{"compound": "Ga2Al4As3Sb3", "space_group": "Cm", "method": "PW91", "calculated widest gap near the Fermi level [eV]": 0.379, "calculated gap between filled and empty levels [eV]": 0.379}
{"compound": "GeBi2Te4", "system": "As substituting for Te (next to 3 Bi) in a sheet, 1 in 16", "method": "PBE", "substitution energy [eV]": 0.72}
{"compound": "CdSnSiGeO7", "space_group": "P1", "method": "PBE+D3", "electron effective mass [electron masses]": 0.30}
{"compound": "Sr3ZrHf2O9", "space_group": "Cmmm", "method": "MACE-MPA-0 (machine-learned potential)", "highest zone-centre vibration of the computed cell [cm⁻¹]": 804.6}